DFT results

Cs3(B12H12)Cl in R-3m, no. 166
functional: r2SCAN shifted to the HSE06 gap
threshold energy for direct absorption of 1 per micrometer: 6.47 eV
computed excess of the optical onset over the energy gap: 0.10 eV
threshold energy for direct absorption of 10 per micrometer: 7.26 eV
optical absorption coefficient for vertical transitions at a wavelength of 589 nm: 0.00 per μm
ideal PCE at 0.5 μm absorber thickness (direct transitions only): 0.0 %

Cs2LiAsS4 in Cmc21, no. 36
functional: r2SCAN+rVV10 shifted to the HSE06 gap
threshold energy for direct absorption of 1 per micrometer: 3.05 eV
computed excess of the optical onset over the energy gap: 0.05 eV
threshold energy for direct absorption of 10 per micrometer: 3.78 eV
optical absorption coefficient for vertical transitions at a wavelength of 589 nm: 0.00 per μm
ideal PCE at 0.5 μm absorber thickness (direct transitions only): 3.8 %

lithium thallium cobalt chloride LiTl3Co2Cl8 in P-3m1, no. 164
functional: r2SCAN+U+rVV10 shifted to the HSE06 gap
threshold energy for direct absorption of 1 per micrometer: 4.31 eV
computed excess of the optical onset over the energy gap: 0.08 eV
threshold energy for direct absorption of 10 per micrometer: 4.85 eV
optical absorption coefficient for vertical transitions at a wavelength of 589 nm: 0.00 per μm
ideal PCE at 0.5 μm absorber thickness (direct transitions only): 0.0 %

sodium cerate in C2/m, no. 12
functional: r2SCAN shifted to the HSE06 gap
threshold energy for direct absorption of 1 per micrometer: 4.60 eV
computed excess of the optical onset over the energy gap: 0.26 eV
threshold energy for direct absorption of 10 per micrometer: 4.76 eV
optical absorption coefficient for vertical transitions at a wavelength of 589 nm: 0.00 per μm
ideal PCE at 0.5 μm absorber thickness (direct transitions only): 0.0 %

aluminum vanadate in I-4, no. 82
functional: r2SCAN shifted to the HSE06 gap
threshold energy for direct absorption of 1 per micrometer: 5.18 eV
computed excess of the optical onset over the energy gap: 0.16 eV
threshold energy for direct absorption of 10 per micrometer: 5.22 eV
optical absorption coefficient for vertical transitions at a wavelength of 589 nm: 0.00 per μm
ideal PCE at 0.5 μm absorber thickness (direct transitions only): 0.0 %

Na5CuO2Te in P4/mmm, no. 123
functional: r2SCAN shifted to the HSE06 gap
threshold energy for direct absorption of 1 per micrometer: 3.04 eV
computed excess of the optical onset over the energy gap: 0.37 eV
threshold energy for direct absorption of 10 per micrometer: 4.18 eV
optical absorption coefficient for vertical transitions at a wavelength of 589 nm: 0.00 per μm
ideal PCE at 0.5 μm absorber thickness (direct transitions only): 3.6 %

lanthanum manganese indium sulfide La3MnInS7 in P63, no. 173
functional: r2SCAN shifted to the HSE06 gap
threshold energy for direct absorption of 1 per micrometer: 3.15 eV
computed excess of the optical onset over the energy gap: 0.07 eV
threshold energy for direct absorption of 10 per micrometer: 3.63 eV
optical absorption coefficient for vertical transitions at a wavelength of 589 nm: 0.00 per μm
ideal PCE at 0.5 μm absorber thickness (direct transitions only): 3.0 %

NaCoF3 in Pnma
functional: r2SCAN+U shifted to the HSE06 gap
threshold energy for direct absorption of 1 per micrometer: 6.25 eV
computed excess of the optical onset over the energy gap: 1.18 eV
threshold energy for direct absorption of 10 per micrometer: 6.31 eV
optical absorption coefficient for vertical transitions at a wavelength of 589 nm: 0.00 per μm
ideal PCE at 0.5 μm absorber thickness (direct transitions only): 0.0 %

Cs3GeF7 in P4/mbm, no. 127
functional: r2SCAN shifted to the HSE06 gap
threshold energy for direct absorption of 1 per micrometer: 8.96 eV
computed excess of the optical onset over the energy gap: 2.03 eV
threshold energy for direct absorption of 10 per micrometer: 9.16 eV
optical absorption coefficient for vertical transitions at a wavelength of 589 nm: 0.00 per μm
ideal PCE at 0.5 μm absorber thickness (direct transitions only): 0.0 %

C14H16N4O3 in P-1, no. 2
functional: r2SCAN+rVV10 shifted to the HSE06 gap
threshold energy for direct absorption of 1 per micrometer: 3.36 eV
computed excess of the optical onset over the energy gap: 0.02 eV
threshold energy for direct absorption of 10 per micrometer: 3.92 eV
optical absorption coefficient for vertical transitions at a wavelength of 589 nm: 0.00 per μm
ideal PCE at 0.5 μm absorber thickness (direct transitions only): 1.9 %

sodium lithium gallium iodide Na2LiGaI4 in P2/m, no. 10
functional: r2SCAN+rVV10 shifted to the HSE06 gap
threshold energy for direct absorption of 1 per micrometer: 3.63 eV
computed excess of the optical onset over the energy gap: 0.15 eV
threshold energy for direct absorption of 10 per micrometer: 4.01 eV
optical absorption coefficient for vertical transitions at a wavelength of 589 nm: 0.00 per μm
ideal PCE at 0.5 μm absorber thickness (direct transitions only): 0.8 %

SrCl2F8 in I422, no. 97
functional: r2SCAN shifted to the HSE06 gap
threshold energy for direct absorption of 1 per micrometer: 5.65 eV
computed excess of the optical onset over the energy gap: 0.25 eV
threshold energy for direct absorption of 10 per micrometer: 6.39 eV
optical absorption coefficient for vertical transitions at a wavelength of 589 nm: 0.00 per μm
ideal PCE at 0.5 μm absorber thickness (direct transitions only): 0.0 %

terbium scandium sulfide TbScS3 in Pnma, no. 62
functional: r2SCAN shifted to the HSE06 gap
remark: 4f levels left out
threshold energy for direct absorption of 1 per micrometer: 3.08 eV
computed excess of the optical onset over the energy gap: 0.32 eV
threshold energy for direct absorption of 10 per micrometer: 3.32 eV
optical absorption coefficient for vertical transitions at a wavelength of 589 nm: 0.00 per μm
ideal PCE at 0.5 μm absorber thickness (direct transitions only): 3.7 %

BiGaTeO6 in P-31c
functional: r2SCAN shifted to the HSE06 gap + SOC
threshold energy for direct absorption of 1 per micrometer: 3.43 eV
computed excess of the optical onset over the energy gap: 0.30 eV
threshold energy for direct absorption of 10 per micrometer: 3.82 eV
optical absorption coefficient for vertical transitions at a wavelength of 589 nm: 0.00 per μm
ideal PCE at 0.5 μm absorber thickness (direct transitions only): 1.3 %

C12H19N5O2 in P-1, no. 2
functional: r2SCAN+rVV10 shifted to the HSE06 gap
threshold energy for direct absorption of 1 per micrometer: 3.56 eV
computed excess of the optical onset over the energy gap: 0.04 eV
threshold energy for direct absorption of 10 per micrometer: 3.62 eV
optical absorption coefficient for vertical transitions at a wavelength of 589 nm: 0.00 per μm
ideal PCE at 0.5 μm absorber thickness (direct transitions only): 1.0 %

rubidium thallium iodide RbTl4I5 in Immm, no. 71
functional: r2SCAN+rVV10 shifted to the HSE06 gap
threshold energy for direct absorption of 1 per micrometer: 3.07 eV
computed excess of the optical onset over the energy gap: 0.06 eV
threshold energy for direct absorption of 10 per micrometer: 3.68 eV
optical absorption coefficient for vertical transitions at a wavelength of 589 nm: 0.00 per μm
ideal PCE at 0.5 μm absorber thickness (direct transitions only): 3.7 %